At the vdW-DF-cx level, Mg6Te5Se (C2/m, No. 12) (remark: doubtful: it includes the strain energy of another functional's geometry) shows a formation energy of -0.9 eV per atom. At the PET-OMat-S (machine-learned potential) level, U4Ir4TlIn (P4/m, No. 83) shows a volume of 21 Å³ per atom. At the SevenNet-l3i5 (machine-learned potential) level, neutral Th on the Fe site (Th_Fe) in ThFe4P12 (Im-3, No. 204) (34-atom cell, from the pure elements) shows a formation energy of 2.9 eV. At the PET-MAD-S 1.6 (machine-learned potential) level, Hf3Au2CuAl3 (P-62m, No. 189) shows an elastic constant C44 of 100.4 GPa, a Poisson's ratio (Hill average) of 0.302, a longitudinal speed of sound in a polycrystal of 4.476 km/s, a transverse speed of sound in a polycrystal of 2.386 km/s and an elastic Debye temperature of 306.8 K. According to TPSS, an isolated sheet of Sn4Ge4Se5Te3 (Pm, No. 6) (2 layers) (remark: doubtful: the cells may differ in a second way, such as a distortion that only some of them made, so their differences needn't come from the stated change) has an electron effective mass of 1.25 electron masses. At the r2SCAN meta-GGA level, the YZrHCl(11-20) surface (R3m, No. 160) (5.3 Å film) (remark: doubtful: it includes the strain energy of another functional's geometry) shows a surface energy of 0.9 J/m². According to r²SCAN+D3(BJ), neutral S on the Se site (S_Se) in SnPtS3Se (Cm, No. 8) (36-atom cell) has a mean outward shift of the defect site's first shell of neighbours of -0.006 Å and a largest shift of a host atom of 0.029 Å. According to MACE-MPA-0 (machine-learned potential), ordered Zn0.75Hg0.25S (P6_3mc, No. 186) has a volume of 22 Å³ per atom. At the DFT (PBEsol) level, Ag2SnFCl5 (I4mm, No. 107) shows a volume of 30 Å³ per atom. At the r2SCAN meta-GGA level, the TiIrCoSi(110) surface (F-43m, No. 216) (8.3 Å film) (remark: not the ground state) shows a magnetic moment of 0.3 μB per atom. According to B3PW91, Te incorporated on the Se sublattice (Te_Se) (site 3 of 3) in TiSe3 (P2_1/m, No. 11) (1 in 24) (remark: doubtful) has a theoretical widest gap near the Fermi level of 0.735 eV and a theoretical gap between filled and empty levels of 0.735 eV. At the HSEsol+SOC level, the PdAu2Al6(001) surface (Immm, No. 71) (19.0 Å film) shows a theoretical band gap of 0.0 eV. According to HSE12s, an isolated sheet of IrSF (remark: doubtful) has an ionization energy of 6.8 eV. At the SCAN+rVV10 level, the (110) surface of VAlO3 (P21/m) (10.4 Å film) (remark: not the ground state) shows a largest spin moment on one atom of 1.901 μB. At the HSE06 hybrid DFT level, Ga substituting for Ni (next to 8 Al, 5 Ni and 1 Ru) in RuCo2Ni3Al6 (Pmm2) (1 in 6) shows a density of states within about 0.4 eV of the Fermi level of 0.203 states/eV per atom, a spin polarisation near the Fermi level of 1.89 %, a net spin moment of the cell of 4.19 μB and a largest spin moment on one atom of 1.326 μB. At the DFT (PBEsol) level, Sr3FeSn2O9 (P-3m1, No. 164) shows a theoretical band gap of 0.0 eV.